First-principles data

According to HSE06, a Ca-for-Hf substitution complexed with a N-for-O substitution in monoclinic hafnium dioxide (remark: the host may rearrange around N_O(+3)) has an association energy for (Ca_Hf–N_O)[+1] from Ca_Hf[-2] + N_O[+3] (isolated defects minus complex) of 2.29 eV.